## monoclinic CoCu2 (space group P2/m, no. 10), (001) face, thickness t = 6.2 Å
HSEsol results
remark: doubtful: it includes the strain energy of another functional's geometry
surface energy per unit area: 1.82 J m-2

## tetragonal AuCu2GaS4 (space group I-42m, no. 121)
DFT-PBEsol results
electronic density of states near the Fermi level (within about 0.4 eV): 0.564 states/eV per atom

## cubic RhNiCuZn (space group F-43m, no. 216), (110) face, thickness t = 4.1 Å
PBEsol+SOC results
work function: 4.87 eV

## Cu2V2O7 (space group Fdd2), (010) surface, 15.2 Å film
DFT-PBEsol results
remark: not the ground state
work function: 6.45 eV

## VW4Si3 (space group I4/mcm)
HISS results
calculated energy band gap: 0.00 eV

## tetragonal HfTi4C2N3 (space group I4mm, no. 107)
DFT-PBEsol results
electronic density of states near the Fermi level (within about 0.4 eV): 0.313 states/eV per atom

## Cu2SiS3 (space group Cmc21)
DFT-HSE06 results
cell volume per atom: 17.8 Å³/atom

## monoclinic HfH2Se2 (space group C2/m, no. 12)
DFT-PBEsol results
remark: doubtful: it relaxed to a cell whose proportions differ from the given one's by over 8%
transverse acoustic velocity v_T in polycrystalline form: 1.323 km s⁻¹
Debye temperature from elastic constants: 154.6 K

## monoclinic ordered Hf0.8Zr0.2S1.6Te0.4 (space group C2/m, no. 12), isolated sheet, 1 layer thick
r2SCAN+D3(BJ) results
formation energy per atom: -1.62 eV atom⁻¹

## monoclinic Nb2WS6 (space group C2/m, no. 12), isolated sheet, 1 layer thick
r2SCAN-L results
calculated energy band gap: 0.00 eV

## orthorhombic RuIr3Si2 (space group Pmc21, no. 26), Ni on the Si site (Ni_Si) (10-fold site), x_Ni = 12.5%
r2SCAN+SOC results
electronic density of states near the Fermi level (within about 0.4 eV): 0.626 states/eV per atom

## chalcopyrite ZnSnP2 (space group I-42d, no. 122), Ti on the Zn site (Ti_Zn), site fraction 1/8
DFT-r2SCAN results
length of lattice vector a: 5.672 Å
lattice constant c: 11.36 Å
avg. dopant–NN distance (4 neighbors): 2.450 Å
change in average atomic volume: 1.145 %

## monoclinic H6NC2OCl (space group P21/m, no. 11), P on the C site (P_C) (next to 3 H), site fraction 1/8
TASK results
calculated largest E_g near the Fermi energy: 3.360 eV
calculated energy gap between occupied and unoccupied states: 1.390 eV

## ordered InSe0.75S0.25, isolated sheet
GAM results
remark: doubtful
E_vac − E_CBM: 4.33 eV

## L12 NbRu3 (space group Pm-3m, no. 221), (311) face, thickness t = 7.0 Å
DFT-r2SCAN results
electronic density of states near the Fermi level (within about 0.2 eV): 1.030 states/eV per atom

## triclinic Sn4Si4C3Ge5 (space group P1, no. 1), Ga on the Si site (Ga_Si) (site 1 of 4), site fraction 1/8
DFT-r2SCAN results
energy of substitution: -0.44 eV

## trigonal BaFeTeO6 (space group P312, no. 149)
DFT-PBEsol results
remark: doubtful; without LO-TO splitting
maximum zone-center phonon frequency (no LO-TO splitting): 668 cm^-1

## cubic Na3AuIn2 (space group Fd-3m, no. 227), neutral In vacancy (V_In), periodic cell with 24 atoms
mBEEF results
electronic density of states near the Fermi level (within about 0.4 eV): 0.365 states/eV per atom

## hexagonal TiTe2 (space group P63mc, no. 186)
r2SCAN+D3(BJ) results
electronic density of states near the Fermi level (within about 0.2 eV): 0.436 states/eV per atom

## monoclinic Sr4Cd2BiSb3 (space group Cm, no. 8)
DFT-HSE06 results
formation energy per atom: -0.94 eV atom⁻¹

## Ag2SnSSe2 (space group Cmc21)
rMS-RPBEl results
calculated energy band gap: 0.17 eV

## monoclinic NbTeBr3 (space group P2/c, no. 13), neutral Br vacancy (V_Br) (site 1 of 3), periodic cell with 40 atoms
PBEsol+DMFT results
long-time d-shell moment in the paramagnet (maximum over sites): 0.850 μB
largest unscreened (instantaneous) d-shell local moment: 1.747 μB

## rhombohedral ordered Ge0.75Si0.25 (space group R3m, no. 160), As on the Ge site (As_Ge) (site 4 of 12), site fraction 1/36
DFT-HSE06 results
remark: doubtful: it includes the strain energy of another functional's geometry
energy of substitution: 0.78 eV

## tetragonal TaNb2Rh3 (space group P4/mmm, no. 123), W on the Ta site (W_Ta), site fraction 1/4
optB88-vdW results
electronic density of states near the Fermi level (within about 0.4 eV): 0.795 states/eV per atom